| crystal | system | method | remark | result |
|---|---|---|---|---|
| bare (0001)-oriented β-Si3N4 surface | F atom (bonded to Si of the surface; F-surface Si 1.57 Å) of the adsorbed product of the step WF5* → WF4* + F* (earlier: WF6 dissociates at its bond to F), surface coverage 0.67 nm⁻² | PBEsol ΔSCF on r2SCAN+rVV10 geometries | not checked against measurements; the surface is metastable, as it has a lower form; the product may have lower forms | F 1s binding energy shift relative to F bonded to W in gas-phase WF6 -2.44 eV |
| cubic diamond (C) | S–Mg complex (S_C–Mg_C), charge +1, spin 1/2, about C3v symmetry, nucleus: C with 4 C at 1.51 to 1.55 Å, 2.31 Å from the atom with the most spin, mean of 6 alike | r2SCAN on HSE06 geometries | in a test radical the isotropic part was over 25% off the all-electron value | ¹³C Fermi contact term a 8.83 MHz; dipolar ¹³C hyperfine coupling constant T (A∥ = a_iso + 2T) 1.41 MHz |